{"compound": "chalcopyrite CuAlTe₂", "method": "r2SCAN+rVV10", "volume [A^3/atom]": 27.0}
{"compound": "lithium technetium oxide Li₃TcO₅", "space_group": "#12", "method": "r2SCAN+rVV10", "magnetic moment [μB per atom]": 0.00}
{"compound": "barium niobium oxide Ba₃Nb₈O₁₃", "space_group": "#139", "system": "compare: mixture", "method": "DFT (PBEsol)", "PBEsol equilibrium volume [A^3/atom]": 13.59, "PBEsol formation energy [eV/atom]": -2.545}
{"compound": "strontium beryllium sulfide SrBeS₂", "space_group": "#122", "method": "r2SCAN meta-GGA", "calculated density [g/cm^3]": 3.30, "energy relative to the most stable decomposition products [meV per atom]": 166, "cohesive energy of the solid [eV/atom]": 4.55}
{"compound": "cesium palladium platinum antimonide Cs₂Pd₃PtSb₄", "space_group": "#3", "system": "(001)-oriented surface", "method": "r2SCAN+rVV10", "surface energy [J/m²]": 0.38}
{"compound": "sodium samarium erbium chloride Na₃Sm₂Er₃Cl₁₈", "space_group": "#6", "method": "r2SCAN+rVV10", "heat of formation [eV/atom]": -2.53}
{"compound": "intermetallic Ta₂NbBi", "space_group": "#25", "system": "spin polarisation off", "method": "r2SCAN+rVV10", "calculated density [g/cm^3]": 12.65, "cohesive energy of the solid [eV/atom]": 6.48, "density of states at the Fermi energy [per eV per atom]": 0.968}
{"compound": "NbPtAu", "space_group": "P4/nmm", "method": "r2SCAN meta-GGA", "magnetic moment [μB per atom]": 0.00}
{"compound": "TiN: the TiN(001) surface with 1 N, 1 O and 2 H added, structure a68e9b", "method": "Our DFT code (PBEsol)", "net change in energy since the start [eV]": 2.04}
{"compound": "nickel ruthenium germanide NiRuGe₂", "space_group": "#4", "method": "r2SCAN meta-GGA", "heat of formation [eV/atom]": -0.23}
{"compound": "GaInAs₂ under +1.4% strain", "method": "VASP (mBJ)", "log10(direct Auger coefficient C_n) [cm⁶/s]": -28.75, "log10 of the phononless hole Auger coefficient [cm⁶/s]": -28.09, "energy of the lowest X or L valley above the Γ valley [eV]": 0.564}
{"compound": "As1 F1 K1 Sc1", "space_group": "#123", "method": "r2SCAN+rVV10", "calculated density [g/cm^3]": 3.43, "energy relative to the most stable decomposition products [meV per atom]": 356, "cohesive energy of the solid [eV/atom]": 4.20, "density of states at the Fermi energy [per eV per atom]": 0.01}
{"compound": "nickel rhodium gallium germanide Ni₃RhGa₃Ge", "space_group": "#146", "method": "r2SCAN meta-GGA", "volume [A^3/atom]": 12.8}
{"compound": "intermetallic Sm₃Sc₃Pd₂Pt", "space_group": "#189", "method": "r2SCAN meta-GGA", "remark": "4f moments left out; the magnetic order is undecided", "largest atomic magnetic moment [μ_B]": 0.07, "saturation magnetisation μ_0M_s [T]": 0.04, "absolute DOS spin polarization at E_F [%]": 5, "lowest energy among non-FM spin configurations, referenced to FM [meV per magnetic atom]": 1}
{"compound": "lithium bismuth oxide LiBiO₂", "space_group": "#164", "method": "HSE06 hybrid DFT", "theoretical band gap [eV]": 2.15}
{"compound": "intermetallic YbPtZn", "space_group": "#62", "system": "(112)-oriented surface", "method": "r2SCAN meta-GGA", "surface energy [J/m²]": 1.18}